Calculated properties

When MoTiSiC3 (space group P3m1) is calculated with WC, the density of states N(E) averaged over approximately E_F ± 0.2 eV is 0.443 states/eV per atom.